Calculations on gaseous Mo(allyl)(CO)2 (name: (allyl)dicarbonylmolybdenum) with ωB97M-V//ωB97X-D3(BJ) (remark: not checked against measurements) yield an anion vertical detachment energy of 2.01 eV.
With ωB97M-V//ωB97X-D3(BJ), we obtain for the gas-phase dissociation SiEt(NMe2)⁻ → Si(NMe2) + C2H5⁻ (remark: not checked against measurements; more diffuse functions might bind the anion more; the ion is at best metastable) a dissociation energy at 0 K of 3.01 eV.
With r2SCAN+rVV10, we obtain for tricarbonyl(1,3-cyclohexadiene)ruthenium adsorbed on a full inhibitor layer of acetic acid (bound by AcOH + OH* → C2H3O2* + H2O; 3.4 per nm²) on amorphous SiO2 with 4.1 OH/nm² (1.45 nm² cell) (remark: one patch of a glass that a learned potential made; the slab has a lower form) a shortest distance from the molecule's H to an inhibitor's O of 2.53 Å, a height of the precursor's Ru above the undisturbed layer's top heavy atom of 0.6 Å and a net Bader charge of the adsorbed molecule of 0.01 e.
Calculations on the aqueous cleavage of the Si-O bond of SiF3-OSiH3 (a cluster model of SiO2) by water (helped by HF) (3 further explicit waters, etchant at 1 mol/L, associative path) with ωB97M-V/SMD//B3LYP-D4 (remark: this method missed its lab check; in ωB97M-V/SMD it lies below a neighboring minimum, so is no barrier from that side) yield a Gibbs energy of the third transition state relative to the separated reactants (2 H transfers, 25 °C) of 33.8 kJ/mol.
Calculations on the reaction HiPr-amd* → iPr-amd* + H* on Si-terminated NiSi2(111) (HiPr-amd: N,N'-diisopropylacetamidine, iPr-amd: N,N'-diisopropylacetamidinate) with r2SCAN+rVV10//rev-vdW-DF2 (remark: not checked against measurements) yield a reaction energy (each species adsorbed separately) of -0.28 eV.
Calculations on an O atom (bonded to 2 In, 1 Ga and 1 Zn; 2.93 Å from the defect) at an O vacancy (charge 0; the missing O was bonded to 1 In, 1 Ga and 1 Zn; nearest metals Ga at 1.6 Å, Zn at 1.8 Å, In at 2.0 Å, Zn at 3.4 Å and Ga at 3.5 Å) in amorphous In-Ga-Zn oxide (In:Ga:Zn = 1:2:1) with r²SCAN (remark: such values missed their lab check; a learned potential made the glass) yield a quadrupole coupling C_Q of ¹⁷O of -2.60 MHz and a field-gradient asymmetry η of 0.67.
With r2SCAN ΔSCF on r2SCAN+rVV10 geometries, we obtain for a surface W atom (bonded to 10 W, and to Ru of the adsorbate; level with the adsorbate-free surface's top heavy atom; one of 4 alike) beside the adsorbed product of the step RuCp2 → Ru(C5H5)* + C5H5* on bare (110)-oriented tungsten surface (coverage 0.88 per nm²) (remark: its lab check passed, but had no case like this; the product may have lower forms) a core-level W 4f7/2 binding energy (from the Fermi level, calibrated to one measured line) of 31.19 eV, a core-level W 4f7/2 binding-energy shift (relative to the substrate's own line) of -0.20 eV, an initial-state part of the W 4f7/2 shift (relative to the substrate's own line) of -0.19 eV and a final-state (screening) part of the W 4f7/2 shift (relative to the substrate's own line) of -0.01 eV.
With DD-r2SCAN, we obtain for Zr on Hf's site next to a vacancy of O in monoclinic HfO2 (space group P21/c) (on the O site with 3 Hf neighbours at a mean 2.08 Å, net spin 0 μB at charge +2 and 1 μB at charge +1) (remark: such barriers missed their lab check, and real ones can be far lower) a Marcus capture barrier (electron capture at charge +2) of 0.36 eV.
With LAK on r2SCAN geometries, we obtain for an In atom (bonded to 6 O; 3.51 Å from the defect) at an O vacancy holding one H (charge -1; as H on metal; the missing O was bonded to 1 In, 1 Ga and 2 Zn; nearest metals Ga at 2.0 Å, In at 2.1 Å, Zn at 2.3 Å, Zn at 2.4 Å and In at 3.6 Å) in amorphous InGaZnO4 (a-InGaZnO4) (remark: such values missed their lab check, which had only other elements; a learned potential made the glass; it may ionize in a larger cell; metals trap two of the electrons, and in HSE06 such forms are almost never as stable as charge +1) a quadrupole coupling C_Q of ¹¹⁵In of -141 MHz.
With PBEsol, we obtain for a 3-atom W cluster on fluorinated α-Al2O3(0001), with 15.3 bridging F per nm² (unreacted with the surface) (remark: the same calculation in r2SCAN+rVV10 missed its lab check; the flat form isn't level) an energy of the heaped or upright form less the flat-lying form of 0.00 eV.
With r2SCAN with a full core hole, we obtain for an O atom (neighbours Ga at 1.83 Å (which has 4 O), Zn at 1.92 Å (4 O), Zn at 1.98 Å (4 O)) in amorphous 1:1:4 indium-gallium-zinc oxide (defect-free, quenched sample 2, 1 eV broadening, energy scale calibrated to ZnO's measured peak) (remark: not checked against measurements; a learned potential made the glass) a peak cross-section of the O K-edge absorption (1st of 2 peaks) of 1.31 Mb and a peak cross-section of the O K-edge absorption (2nd of 2 peaks) of 0.92 Mb.
Calculations on cyclo[CH2CHCHCHCH2CHCHCH](ads) + O(ads) → cyclo[CCHCH2CHCHCHCH2CH](ads) + OH(ads) on Rh(111) with optB88-vdW//rev-vdW-DF2 (remark: not checked against measurements) yield a reaction energy (each species adsorbed separately) of 0.39 eV.